Computed values

Calculations on Zn2SnO4 (P4122) with Ti on 3.12% of the Zn sites (7.7×10²⁰ cm⁻³) (periodic array of neutral dopants, site beside 6 O, at the undoped r2SCAN lattice, no spin-orbit coupling) with r2SCAN (remark: not checked against measurements) yield a mean energy of the second-lowest majority-spin Ti d level in the conduction band (above the valence band edge) of 3.80 eV, a bottom of the second-lowest majority-spin Ti d level in the conduction band (above the valence band edge) of 3.61 eV, a top of the second-lowest majority-spin Ti d level in the conduction band (above the valence band edge) of 3.90 eV, a filling of the second-lowest majority-spin Ti d level in the conduction band of 0.0 % and a share on Ti of the second-lowest majority-spin Ti d level in the conduction band of 77 %.